ReS₄W in #8, +3% biaxial strain in the (100) plane, other dimensions held | PBE+D3(BJ) (remark: doubtful: the average over energy may be far from the value at the Fermi level itself, and can even change the other way) | density of states within about 0.2 eV of the Fermi level: 0.511 states/eV per atom
N₄TiZr₃ in #47, +1.6% biaxial strain in the (010) plane, other dimensions held | PBE | density of states within about 0.2 eV of the Fermi level: 0.394 states/eV per atom | energy relative to the unstrained cell: 10.54 meV/atom | mean in-plane stress, positive in tension: 8.942 GPa
B2 GaRu | PW91 | density of states within about 0.2 eV of the Fermi level: 0.952 states/eV per atom | mean Fermi velocity: 4.561 10⁵ m/s | shear modulus (Hill average): 89.14 GPa | Young's modulus (Hill average): 233.1 GPa | elastic constant C11: 294.7 GPa | elastic constant C12: 155.3 GPa
MnP-type NiSi in Pnma, +2% biaxial strain in the (001) plane, other dimensions held | PBE | density of states within about 0.2 eV of the Fermi level: 0.286 states/eV per atom | energy relative to the unstrained cell: 11.12 meV/atom | mean in-plane stress, positive in tension: 7.237 GPa